[r2SCAN] La2YIn (No. 139): average atomic basin volume of lanthanum from Bader analysis = 29.5 Å³, average atomic basin volume of yttrium from Bader analysis = 24.9 Å³, average atomic basin volume of indium from Bader analysis = 41.2 Å³
[r2SCAN] Zr6NbAu (No. 139): average atomic basin volume of zirconium from Bader analysis = 20.5 Å³, average atomic basin volume of niobium from Bader analysis = 22.3 Å³, average atomic basin volume of gold from Bader analysis = 26.6 Å³
[r²SCAN+rVV10] BaAs2S4 (No. 14): average atomic basin volume of barium from Bader analysis = 26.0 Å³, average atomic basin volume of arsenic from Bader analysis = 19.0 Å³, average atomic basin volume of sulfur from Bader analysis = 27.4 Å³
[r²SCAN+rVV10] vacancy-ordered double perovskite Rb2PtBr6: average atomic basin volume of rubidium from Bader analysis = 27.6 Å³, average atomic basin volume of platinum from Bader analysis = 15.9 Å³, average atomic basin volume of bromine from Bader analysis = 34.3 Å³
[r2SCAN] Pd6Cu5Sn (No. 65): average atomic basin volume of palladium from Bader analysis = 16.0 Å³, average atomic basin volume of copper from Bader analysis = 11.2 Å³, average atomic basin volume of tin from Bader analysis = 14.5 Å³
[r²SCAN+U] Ba2YCrO6 (No. 225): average atomic basin volume of barium from Bader analysis = 21.8 Å³, average atomic basin volume of yttrium from Bader analysis = 11.7 Å³, average atomic basin volume of chromium from Bader analysis = 6.3 Å³, average atomic basin volume of oxygen from Bader analysis = 12.9 Å³
[r2SCAN] W2NiIr (No. 47): average atomic basin volume of tungsten from Bader analysis = 13.8 Å³, average atomic basin volume of nickel from Bader analysis = 11.6 Å³, average atomic basin volume of iridium from Bader analysis = 17.0 Å³
[r2SCAN] La2Cd2SbPO2 (No. 99): average atomic basin volume of lanthanum from Bader analysis = 20.6 Å³, average atomic basin volume of cadmium from Bader analysis = 19.8 Å³, average atomic basin volume of antimony from Bader analysis = 35.7 Å³, average atomic basin volume of phosphorus from Bader analysis = 27.9 Å³, average atomic basin volume of oxygen from Bader analysis = 13.9 Å³
[r2SCAN] ordered Mg0.875Cd0.0625Zn0.0625O (No. 123): average atomic basin volume of magnesium from Bader analysis = 4.5 Å³, average atomic basin volume of cadmium from Bader analysis = 12.2 Å³, average atomic basin volume of zinc from Bader analysis = 8.6 Å³, average atomic basin volume of oxygen from Bader analysis = 14.0 Å³
[r²SCAN+rVV10] BiSbTe3 (No. 10): average atomic basin volume of bismuth from Bader analysis = 27.0 Å³, average atomic basin volume of antimony from Bader analysis = 26.0 Å³, average atomic basin volume of tellurium from Bader analysis = 39.0 Å³
[r²SCAN+rVV10] C6H9NO4 (No. 19): average atomic basin volume of carbon from Bader analysis = 6.3 Å³, average atomic basin volume of hydrogen from Bader analysis = 4.9 Å³, average atomic basin volume of oxygen from Bader analysis = 15.7 Å³, average atomic basin volume of nitrogen from Bader analysis = 14.0 Å³
[r2SCAN] Fe5Ge (No. 65): average atomic basin volume of iron from Bader analysis = 11.6 Å³, average atomic basin volume of germanium from Bader analysis = 14.7 Å³